DFT results

[PBEsol] gamma-SnF2 [P4_12_12]: lowest optical-branch frequency at the BZ center (negative for an imaginary mode) = 26.05 cm^-1, ⟨ε_∞⟩ = 3.676, mean long-wavelength refractive index = 1.917, refractive index difference n_e − n_o = 0.005
[PBE] L12 Mg3In [Pm-3m]: C44 = 19.23 GPa, Poisson's ratio (Voigt–Reuss–Hill average) = 0.295, longitudinal sound velocity v_l (polycrystalline) = 4.343 km s⁻¹, polycrystalline shear wave velocity = 2.343 km s⁻¹, elastic-constant Debye temperature T_D = 274.9 K